{"formula": "N2Nb3", "sg": "#71", "xc": "DFT-HSE06", "magnetic moment [μB per atom]": 0.00}
{"formula": "Al4Ho3", "sg": "#71", "xc": "DFT-r2SCAN", "mass density [g/cm^3]": 6.39, "energy relative to competing phases [meV atom⁻¹]": 36, "D(EF) [per eV per atom]": 0.47}
{"formula": "Ni3ZnB2", "sg": "C2/m", "case": "(11-3) surface, no spin", "xc": "DFT-r2SCAN", "surface formation energy [J m⁻²]": 1.85}
{"formula": "Th2Rh2Hg", "sg": "P4/mbm", "case": "(210) surface", "xc": "r2SCAN+rVV10", "workfunction [eV]": 3.91}
{"formula": "O5Te2", "sg": "#4", "case": "temperature: 300", "xc": "DFT-HSE06", "c-axis lattice thermal conductivity at 300 K from the Boltzmann transport equation with HSE06 [W m-1 K-1]": 3.11}
{"formula": "AsInSeZn", "sg": "#31", "xc": "r2SCAN+rVV10", "mass density [g/cm^3]": 5.49, "energy relative to competing phases [meV atom⁻¹]": 32, "cohesive energy (E_coh) [eV/atom]": 3.09}
{"formula": "GaHo3Te2", "sg": "#71", "xc": "r2SCAN+rVV10", "formation enthalpy [eV/atom]": -1.31}
{"formula": "CuGa8Sc2", "sg": "#123", "xc": "r2SCAN, at 300 K with vibrations", "r2SCAN volume at 300 K including vibrational effects [Å^3/atom]": 17.03}
{"formula": "SbScTe3", "sg": "#160", "xc": "r2SCAN, of the electrons alone, at long wavelengths", "Δn": 0.770, "index of refraction": 4.228}
{"formula": "1T-Se2Zr", "case": "temperature: 900, bands: hse06, carriers: electrons, doping: 19", "xc": "r2SCAN's bands fitted to HSE06's (with spin-orbit coupling)", "HSE06+SOC band gap of the bands used [eV]": 0.66}
{"formula": "Ni2Se3(10-13)", "sg": "#163", "xc": "r2SCAN+rVV10", "surface formation energy [J m⁻²]": 0.71}
{"formula": "Ba3Mg2O12SrTe2", "sg": "#160", "xc": "DFT-r2SCAN", "remark": "without LO-TO splitting", "highest phonon wavenumber at q = 0 (without LO–TO splitting) [cm-1]": 753}
{"formula": "AlGaSb2", "sg": "#160", "xc": "HSEsol, of the electrons alone, at long wavelengths", "Δn": 0.021, "index of refraction": 3.432}
{"formula": "Ge2Sr(110)", "sg": "#141", "xc": "DFT-r2SCAN", "workfunction [eV]": 3.44}
{"formula": "Bi2O5Sn", "sg": "#62", "xc": "the Bethe-Salpeter equation (on r2SCAN's bands)", "S1 exciton binding energy (BSE) [eV]": 0.302, "splitting between the lowest singlet and the first non-dark singlet [meV]": 0.000}
{"formula": "LuCoGe", "sg": "Pnma", "xc": "DFT-r2SCAN", "calculated band-gap energy [eV]": 0.00}
{"formula": "CdNi2Pr2", "sg": "#127", "xc": "DFT-r2SCAN", "clean-limit coherence length (r2SCAN) [nm]": 624, "defect-free London length λL with the r2SCAN functional [nm]": 69, "electron–phonon coupling constant times mean square phonon energy in r2SCAN [meV²]": 68, "ω_log (r2SCAN) [meV]": 10.5}
{"formula": "Föppl-structure Li2O2", "case": "temperature: 300", "xc": "DFT-HSE06", "κL along the highest-κL direction (BTE, HSE06, 300 K) [W m-1 K-1]": 5.25, "mean lattice contribution to the thermal conductivity at 300 K with all elements monoisotopic (Boltzmann equation, HSE06) [W m-1 K-1]": 5.01, "Γ_4ph/Γ_total of heat-carrying modes (300 K, BTE, HSE06) [%]": 22.7, "MFP below which phonons contribute 50% of κ_lat at 300 K (HSE06, BTE) [nm]": 4.2, "lattice contribution to the a-axis thermal conductivity at 300 K (HSE06 + BTE) [W m-1 K-1]": 5.25, "HSE06 phonon thermal conductivity in the b direction at 300 K from Boltzmann transport theory [W m-1 K-1]": 5.25}
{"formula": "Mg3SSe2", "sg": "#9", "xc": "DFT-r2SCAN", "mass density [g/cm^3]": 2.91, "energy relative to competing phases [meV atom⁻¹]": 18, "cohesive energy (E_coh) [eV/atom]": 3.71}
{"formula": "antiperovskite CSc3Sn(310)", "xc": "DFT-r2SCAN", "workfunction [eV]": 3.11}
{"formula": "Ni2IO6", "sg": "Pnnm", "xc": "r2SCAN+U, quasi-harmonic to first order", "r2SCAN+U mean linear CTE at 300 K [ppm/K]": 9.8, "mean linear thermal expansion coefficient from 300 to 1000 K calculated with r2SCAN+U [ppm/K]": 12.0, "thermodynamic Grüneisen parameter at 300 K from r2SCAN with a Hubbard U correction": 1.06, "(∂p/∂T)_V (300 K, r2SCAN+U) [MPa/K]": 3.06}
{"formula": "LaTe3", "sg": "Cmcm", "xc": "optB86b-vdW", "magnetic moment [μB per atom]": 0.00}
{"formula": "CN4Sr4", "sg": "#62", "case": "temperature: 300", "xc": "DFT-HSE06", "c-axis lattice thermal conductivity at 300 K from the Boltzmann transport equation with HSE06 [W m-1 K-1]": 0.71}
{"formula": "Ta3W2", "sg": "I4/mmm", "xc": "r2SCAN+rVV10", "mass density [g/cm^3]": 17.89, "energy relative to competing phases [meV atom⁻¹]": 4, "cohesive energy (E_coh) [eV/atom]": 8.45, "D(EF) [per eV per atom]": 0.85}